compound	space group	system	method	remark	result
B at the Σ9 (221)[1-10] symmetric tilt grain boundary in fcc Cu	-	interstitial, 5.21 solute atoms per nm²	r2SCAN + Landauer transport	this method missed its lab check on pure metals' clean boundaries; may not be converged	segregation-induced change in GB specific resistance 0.063 fΩ m²; RA product 0.312 fΩ m²; mean electron reflection probability 26.2 %; Landauer conductance per unit area 0.8404 ×10¹⁵ S/m²
NH2 adsorbed on bare Al(111)	-	coverage 0.91 per nm², intact	r2SCAN+rVV10	-	E_def,surf 0.25 eV; distortion energy of the adsorbate, E_dist,ads 0.02 eV; interaction energy between the distorted adsorbate and distorted surface -3.38 eV; nonlocal dispersion contribution to the adsorption energy -0.11 eV; ΔZPE of adsorption 0.19 eV; highest harmonic wavenumber of the adsorbate 3488 1/cm
Mg4/W(110)	-	lowest-lying isomer found, unreacted with the support	RPBE	the same calculation in r2SCAN+rVV10 missed its lab check; the program warned about an electronic state	energy cost of splitting off one atom as an isolated adatom 0.11 eV
interstitial H in a non-crystalline In-Ga-Zn mixed oxide (In:Ga:Zn = 2:2:1 by moles of metal)	-	168-atom cell, configuration 3, Fermi energy at the conduction band edge, ½H₂ reference	HSE06 (relaxed in HSE06)	a learned potential made the glass; not checked against measurements	formation energy at the most stable site in charge state +1 -0.97 eV; minimum E_form over sites (q = -1, non-hydride structures omitted at q = -1) 0.80 eV
InGaZnO₄	P2/m, #10	Oᵢ-Al_Zn complex, Ga and Zn ordered in rows, charge 0, spin 1/2, about C1 symmetry, nucleus: O with 1 Al at 1.79 Å, 1 Ga at 1.82 Å and 1 O at 2.05 Å, part of the defect and with the most spin	HSE06	this charge is never the stable one	spin-up minus spin-down p occupation in the atom's PAW sphere 0.453 electrons
amorphous HfO₂ with 6.7 OH/nm²	-	reaction AlMe2(OiPr) → AlMe(OiPr)* + Me* (AlMe2(OiPr) = isopropoxodimethylaluminium), surface cell area 1.19 nm²	ωB97M-V//r2SCAN+rVV10	r2SCAN+rVV10 missed its lab check on barriers; one patch of a glass that a learned potential made	transition-state energy relative to the separated reactants -2.04 eV
amorphous SiO₂ with 4.1 Si-CH₃ groups/nm²	-	Cl atom (bonded to Si of the surface) of reacted SiCl4 (split into Cl3Si (on O) and Cl (on Si)), 0.69 nm⁻² coverage	r2SCAN+rVV10	one small patch, and a learned potential made the glass; other products may be lower	adsorbate–substrate bond distance d(Cl–Si) 2.03 Å; z − z(top heavy atom of the adsorbate-free surface) 0.3 Å
Zr	P6₃/mmc, #194	Coᵢ	PBEsol on r2SCAN geometries	not checked against measurements	dissolution energy of Co, referenced to bulk Co 0.59 eV